Calculations on a free-standing (100) slab of polar orthorhombic (Pca21) HfO$_2$ with 6 cation layers (polarization ∥ c, clean 1 × 2 supercell (51 Å²), 1 Ce in place of Hf, outermost cation layer) with PBEsol on r2SCAN+rVV10 geometries (remark: not checked against measurements; includes a lasting rearrangement of the host) yield an incorporation energy per Ce dopant from fluorite-structure CeO$_2$, with monoclinic HfO$_2$ as by-product of -0.372 eV per Ce and a doping-induced shift of the dopant-side vacuum level relative to the far-side vacuum level of -0.39 eV. Calculations on Al on Ga's site next to B on Ga's site in wurtzite GaN (P63mc) (charge +1, Cs symmetry, local vibrational mode: the 3rd highest of 10 found about its light atoms, mostly of atoms other than the defect's B and Al) with HSE06 at r2SCAN's lattice (remark: further local modes may be missing) yield a harmonic frequency of 813 cm^-1. Calculations on an ordered monolayer of the alkene C6H12 (Ge-H* + R-CH=CH2 → Ge-CH2CH2R*, R = butyl) on Ge(111), with one H on each top Ge atom with rev-vdW-DF2 (remark: this kind of calculation missed its lab check) yield a most favorable packing density by energy per molecule (3.61 or 4.81) of 4.81 molecules/nm². With DD-PBE0 on HSE06 geometries, we obtain for the point defect $\mathrm{Mn_{La}}$ in A-La$_2$O$_3$ (charge -1, spin 5/2, about C3v symmetry, nucleus: La with 7 O at 2.37 to 2.82 Å, 3.91 Å from the atom with the most spin, mean of 6 alike) (remark: hardly checked against measurements for such a metal; the isotropic part lacks core polarization) a ¹³⁹La isotropic hyperfine coupling constant of 0.41 MHz and a b(¹³⁹La) (A∥ = a$_{iso}$ + 2b) of 0.14 MHz. Calculations on the gas-phase ligand exchange Cu(dmap)2 + SiH2I2 → Cu(dmap)I + SiH2IOCH(CH2N(CH3)2)(CH3) (dmap: 1-dimethylamino-2-propoxide) with PW6B95-D3(BJ)//ωB97X-D3(BJ) (remark: not checked against measurements) yield a reaction enthalpy ΔH$_r$ (298 K) of -73.4 kJ mol⁻¹. With r²SCAN, we obtain for an O atom (bonded to 2 In and 1 Ga at 1.85 to 2.14 Å) in amorphous In-Ga oxide (In:Ga = 3:1) (defect-free, quenched sample 5) (remark: such values missed their lab check; a learned potential made the glass) an oxygen-17 quadrupolar coupling C_Q of 5.57 MHz and a η (EFG) of 0.53. Calculations on the ($\mathrm{Ti_{Hf}}$–$\mathrm{Y_{Hf}}$) defect complex in monoclinic HfO$_2$ (No. 14) (charge 0, spin 1/2, about C1 symmetry, nucleus: Hf with 7 O at 2.00 to 2.30 Å, 2.17 Å from the atom with the most spin) with DD-PBE0 on HSE06 geometries (remark: a lower, rearranged state exists) yield a Voronoi spin population of the atom of -0.013 electrons. Calculations on a C atom (in CH3Al; bonded to 3 H and Al) of reacted AlMeCl2 (split into CH3Al (on Co) and 2 × Cl (on Co)) on uncovered (0001) face of cobalt (adsorbate coverage of 1.19 per nm²) with RPBE ΔSCF on r2SCAN+rVV10 geometries (remark: not checked against measurements; other products may be lower; the hole is probably overscreened in this small cell) yield a core-level C 1s binding-energy shift (relative to C bonded to 3 H and Al in gaseous AlMeCl2, after adding the adsorbate-free surface's work function) of -1.97 eV. Calculations on the ($\mathrm{C_{O}}$–$\mathrm{Ca_{Al}}$) defect complex in alpha-Al$_2$O$_3$ (No. 167) (charge -1, spin 1, about C1 symmetry, nucleus: O with 4 Al at 1.85 to 1.97 Å, 2.66 Å from the atom with the most spin) with r2SCAN on HSE06 geometries yield a C$_Q$(¹⁷O) of 2.04 MHz and a Voronoi spin population of the atom of 0.047 electrons. With HSE06, we obtain for the point defect $\mathrm{Ar_{i}}$ in Bi$_3$SbTe$_6$ (No. 166) (chemically ordered alloy, elemental reservoirs (Δμ$_i$ = 0 for all species)) (remark: a lower state may be missing; the guest may have taken a host atom's site; not checked against measurements) a formation energy in the +4 charge state with the Fermi level at the valence band maximum of 2.00 eV. Calculations on a freestanding 1.3 nm (0001) film of TaN (No. 187) (9-atomic-layer slab, Ta termination on both surfaces, ordered N overlayer adsorbed on the upper one at a coverage of 6.7 atoms/nm², 300 K, current ∥ [11$\bar{2}$0], atomic-sphere projection) with r²SCAN (remark: a slightly lower magnetic state may exist) yield a ballistic conductance fraction on the N adatoms of 5.6 %, a relative contribution of atomic layer 1 from the top (tantalum) to the ballistic conductance of 25.4 %, a relative contribution of atomic layer 2 from the top (nitrogen) to the ballistic conductance of 1.4 %, a relative contribution of atomic layer 3 from the top (tantalum) to the ballistic conductance of 4.2 %, a relative contribution of atomic layer 4 from the top (nitrogen) to the ballistic conductance of 0.4 % and a relative contribution of atomic layer 5 from the top (tantalum) to the ballistic conductance of 3.1 %. Calculations on the ($\mathrm{Sc_{Hf}}$–$\mathrm{Si_{Hf}}$) defect complex in HfZrO$_4$ (No. 7) (polar orthorhombic phase, Hf and Zr in alternate (001) planes, charge 0, spin 1/2, about C1 symmetry, nucleus: Zr with 7 O at 2.04 to 2.34 Å, 3.53 Å from the atom with the most spin) with HSE06 (remark: a lower, rearranged state exists; the isotropic part is numerically unsure by about 3 MHz; the isotropic part lacks core polarization) yield an a$_{iso}$(⁹¹Zr) of 3.31 MHz. Calculations on a near-interfacial Si DB (back bonds to 2 O and 1 Si) in the SiO$_2$/Si$_{0.75}$Ge$_{0.25}$(110) structure with Si$_{0.75}$Ge$_{0.25}$ constrained in-plane to the Si lattice (1.4 Å into the amorphous SiO2 from interface 1, total charge -1, reaction: Si-H → H in one of that atom's back bonds) with HISS (remark: one path at one site in one model; the bonds that change differ from those named; the reactants have a lower arrangement; the same calculation in HSE06 missed its lab check) yield an activation barrier in the forward direction of 0.35 eV. Calculations on CH$_2$C(CH)NCCHN on Co/Si-terminated CoSi$_2$(110) with optB88-vdW//rev-vdW-DF2 (remark: the same calculation in rev-vdW-DF2 missed its lab check) yield a formation energy relative to CH$_4$(g), NH$_3$(g) and H$_2$(g) of 6.27 eV. Calculations on the ($\mathrm{Zn_{Si}}$–$\mathrm{Cr_{i}}$) defect complex in c-Si (charge -1, spin 5/2, about C3v symmetry, nucleus: Zn with 4 Si at 2.28 to 2.45 Å and 1 Cr at 2.48 Å, part of the defect, 2.48 Å from the atom with the most spin) with HSE06 yield a zinc-67 nuclear quadrupole coupling constant (NQCC) of -24.7 MHz, a quadrupole asymmetry parameter of 0.00, a Voronoi spin population of the atom of 0.047 electrons, a s-projected spin magnetization within the atom's PAW sphere of -0.002 electrons, a PAW-sphere p spin population of the atom of 0.009 electrons and a N$_d$↑ − N$_d$↓ in the atom's PAW sphere of 0.006 electrons. Calculations on the (110) surface of SnO2 (P42/mnm) (rutile-type structure, 16.8 Å slab, relaxed in the 1×1 cell, cut between atomic planes 0.75 Å apart, with O outermost on both sides, for the outermost O atom) with r²SCAN yield an outward displacement from the ideal bulk position of 0.04 Å, a lateral displacement relative to the bulk-terminated position of 0.00 Å, a partial charge from Bader analysis of -1.20 e and a nearest O–Sn separation of 1.981 Å.